DFT results

- HfF4 adsorbed on Mo(110), with half a layer of O in threefold hollows (2×1), coverage 0.89 per nm², intact: vdW-DF2 (remark: not checked against measurements) adsorption energy (negative if bound) -1.44 eV
- monoclinic ZrO2 in P2_1/c, Si–O complex (Si_Zr–O_i), charge 0, atom: Zr with 8 O at 2.07 to 2.44 Å, 2.4 Å from the defect: DFT-r2SCAN Bader charge of Zr (ground state) 2.66 e, change in the Bader charge of Zr (from the perfect crystal) 0.00 e
- trisilylamine adsorbed on bare Pt(111), coverage 0.94 per nm², reacted: split into Si3NH3 (on Pt) and 6 × H (on Pt), 6 Si-H bonds opened: r2SCAN+rVV10 (remark: this method missed its lab check) reactive adsorption energy from the gas (negative if exothermic) -7.60 eV
- monoclinic HfO2 in P2_1/c, Re substitutional on Hf (Re_Hf), net spin 3 μB at charge 0 and 2 μB at charge -1: DFT-HSE06 (remark: the host also self-traps holes; such values missed their lab check) emission width at 0 K (hole capture at charge -1) 0.52 eV